Calculations on Bi2Ge7Te10 (space group R3m, #160) with r2SCAN+rVV10 yield an energy of formation of -0.09 eV per atom.

Calculations on La2MnAs2S (space group Cmcm) with r2SCAN meta-GGA yield a net moment of 0.00 μB per atom.

With r2SCAN meta-GGA, we obtain for Li2Ta2AlN2 (space group P63/mmc) a volume of 11.4 Å³ per atom.

Calculations on LiAgS (space group Fddd, #70) with r2SCAN meta-GGA yield a density of 4.32 g/cm³, an energy above competing phases of -6 meV/atom and a cohesive energy of 3.29 eV/atom.

Calculations on AuCu3-type YIn3 (space group Pm-3m, #221) with r2SCAN meta-GGA yield a net moment of 0.00 μB per atom.

With r2SCAN+rVV10, we obtain for NH4CdCl3-type rubidium tin triiodide (remark: the crystal is unstable) an energy to give off solid I of 0.80 eV per atom.

Calculations on RbGaCr2O8 (space group C2/m, #12) with r2SCAN meta-GGA yield an energy of formation of -1.97 eV per atom.

With r2SCAN+U, we obtain for MgFeF6 (space group C2/c, #15) a calculated band gap once filled with Li of 0.74 eV.

Calculations on PNH3Cl3 (space group P2_1/m, #11) with r2SCAN+rVV10 yield a volume of 16.0 Å³ per atom.

With r2SCAN+rVV10, we obtain for YBi2O3Cl3 (space group P2_1/m, #11) an energy above competing phases of -14 meV/atom.

With r2SCAN+U, we obtain for MoClF2 (space group P42/mnm) a net moment of 0.00 μB per atom.

With DFT (PBE), we obtain for BaSr5Sn3 (space group Imm2, #44) a net moment of 0.00 μB per atom.

Calculations on CrPdPt (space group P4/mmm, #123) with DFT (PBE) yield a largest atomic moment of 2.97 μB, a magnetisation of 0.00 T and a size of the spin polarisation at Fermi level of 0.0 %.

With r2SCAN meta-GGA, we obtain for CsAuGa (space group P21/c) a volume of 39.1 Å³ per atom.

Calculations on LiSrN (space group P42/mmc) with r2SCAN meta-GGA yield a volume of 18.0 Å³ per atom.

With r2SCAN+rVV10, we obtain for OsBi4Br2 (space group C2/m) a volume of 31.8 Å³ per atom.